Computed values

Q: What does HSE06 give for host-network oxygen near the interface of a-In<sub>2</sub>O<sub>3</sub> covered by a-HfO<sub>2</sub> (0.5 Å into the amorphous In2O3 from interface 2, total charge +1, reaction: O-H → H on another O, sought towards the channel's middle) (remark: one path at one site in one model; not checked against measurements)?
A: The forward barrier is 0.41 eV.

Task: estimate the HSE06 result for a Si3≡C• dangling bond near the SiO<sub>2</sub>/4H-SiC polar-face interfaces, model 3 (0.8 Å into the 4H-SiC from interface 2, the C face, (000-1), of 4H-SiC against SiO2, total charge 0, reaction: C• + H2 → C-H + H) (remark: one path at one site in one model; this method missed its lab check).
Answer: forward barrier 0.59 eV, reverse barrier 0.55 eV and reaction energy (final less initial state) 0.04 eV